DFT results

| Formula | System | Theory | Remark | Result |
|---|---|---|---|---|
| stannite-type Cu2HgSnTe4 | crystal structure from r2SCAN | PBEsol + Boltzmann transport with a constant relaxation time | the same calculation in r2SCAN missed its lab check on Hall coefficients for a constant mean free path; without dispersion, so weakly bound layers or chains may lie too far apart; its Fermi surface is small, so slight doping could change this greatly; it has a gap, or nearly one, in some functional, so may be no metal | ordinary Hall coefficient R_0 at 295 K in a weak field parallel to a (negative for electron-like carriers) -339 ×10⁻¹⁰ m³/C; ordinary Hall resistivity per unit field ρ_H/B at 295 K for weak B along c (negative for electron-like conduction) -431 ×10⁻¹⁰ m³/C; ordinary Hall coefficient R_0 in the weak-field limit at 295 K, averaged over directions (negative for electron-like carriers) -370 ×10⁻¹⁰ m³/C |
| the aqueous cleavage of the Ge-Ge bond of GeH(SiH3)2-GeH3 (a cluster model of SiGe) by OH⁻ | 3 further explicit waters, etchant at 1 mol/L, direct path with no adduct | B3LYP-D4/C-PCM | this method missed its lab check; ωB97M-V's barriers for Ge and SiGe are far above those from measured etch rates | Gibbs free energy rise ΔG (25 °C, between the two barrier-defining points of ωB97M-V) 116.0 kJ mol⁻¹ |